formula  symmetry  theory  bare plasma frequency ω_pl [eV]  root-mean-square Fermi velocity [×10⁵ m/s]  resistivity–mean free path product (ρλ) [×10⁻¹⁶ Ω m²]  minimum plasma energy ħω_p [eV]  maximum plasma frequency [eV]  ρλ product along the best axis [×10⁻¹⁶ Ω m²]
orthorhombic AlZnCa2  Amm2  DFT-r2SCAN  3.81  5.17  18.9  2.53  5.14  11.9